## trivanadium silicide (V3Si) (P42/n)
DFT-r2SCAN results
ρ_calc: 5.62 g cm⁻³
energy above the convex hull of competing phases: 126 meV per atom
cohesive energy per atom: 5.05 eV/atom
D(EF): 0.66 per eV per atom
measured: V3Si (Pm-3n): density 5.74 g/cm³ (specific gravity)

## TiVIr2 (311) (Cmcm)
DFT-r2SCAN results
vacuum work function: 3.96 eV

## Rh3Cd2Sn (Cmmm)
DFT-r2SCAN results
modulus of elasticity in shear: 69 GPa
modulus of elasticity in tension: 181 GPa

## KInO2 (R-3m), gap: HSE06, wavelength: 589, thickness: 500
DFT-r2SCAN results
calculated Kane energy at the minimum direct band gap: 0.00 eV

## Hf2SnC MAX phase (P63/mmc), (10-12) surface
DFT-PBEsol results
vacuum work function: 3.68 eV

## Li2PbGeO4 (I-42m), (101) surface
r2SCAN+rVV10 results
ionisation energy: 4.93 eV

## Ag3In2 (P-3m1), (01-11) surface
DFT-r2SCAN results
surface energy γ: 0.78 J/m²

## Ti3Re2Cd (P4/mmm)
DFT-r2SCAN results
γ (most stable face and termination): 0.87 J/m²
Φ (lowest-energy face, lowest-energy termination): 3.87 eV

## HoCoC (102) (P42/mmc)
DFT-r2SCAN results
surface energy γ: 2.00 J/m²

## BaPt2Al (001) (Pmmn)
DFT-r2SCAN results
vacuum work function: 1.77 eV

## Na2WTe4O12 (C2/c)
r2SCAN+rVV10 results
net spin moment: 0.00 μB/atom

## galena (lead monosulfide) (Fm-3m)
the study of doping limits (r2SCAN, against HSE06's band edges) results
n-type doping limit below the conduction band minimum: -0.195 eV
E_pin(p-type) − E_VBM: -0.48 eV

## MnIr2 (Cm)
DFT-r2SCAN results
ρ_calc: 17.36 g cm⁻³
energy above the convex hull of competing phases: 46 meV per atom
cohesive energy per atom: 6.10 eV/atom
D(EF): 0.64 per eV per atom

## Na2MoO4 (Fd-3m)
G0W0 with spin-orbit coupling results
calculated band gap: 7.47 eV
measured: optical gap 4.57 eV (absorption edge from [F(R)hv]^2 plot, UV-Vis diffuse reflectance)

## Ce2NiRu (100) (P21/c), no spin
DFT-r2SCAN results
vacuum work function: 2.91 eV

## Ti2PdCu2 (Immm)
DFT-r2SCAN results
formation energy from the elements: -0.26 eV/atom

## Ca2WO5 (P21/c)
DFT-HSE06 results
calculated minimum vertical gap between the valence and conduction bands: 4.24 eV
calculated Eg (with SOC): 4.18 eV

## PdAl31Bi16Sb16 (20-1) (C2)
r2SCAN+rVV10 results
surface energy γ: 0.79 J/m²

## Sr2CuO4 (I4/mmm)
DFT-r2SCAN results
ρ_calc: 5.54 g cm⁻³
energy above the convex hull of competing phases: 33 meV per atom
cohesive energy per atom: 4.71 eV/atom

## Nb5Ga4 (P63/mcm)
DFT (LDA) results
formation energy from the elements: -0.40 eV/atom

## thiazyl fluoride trimer (N3S3F3) (R-3), O replacing F (O_F)
r2SCAN+rVV10, against HSE06's band edges results
defect luminescence band maximum: 1.23 eV
classical barrier for nonradiative carrier capture: 0.40 eV

## AsSe2S (P1)
DFT-HSE06 results
calculated minimum vertical gap between the valence and conduction bands: 1.39 eV
calculated Eg (with SOC): 0.85 eV

## NiC8O2N6H12S2 (P21/c)
r2SCAN+rVV10, with faces that a learned potential relaxed and DFT didn't results
energy of formation of a 5 nm nanocrystal based on surface slabs optimised with an ML potential instead of DFT: -0.069 eV/atom

## chalcopyrite zinc silicon diarsenide
r2SCAN+rVV10 results
formation energy from the elements: -0.27 eV/atom
measured: formation enthalpy -92.9 kJ/mol, or -0.241 eV/atom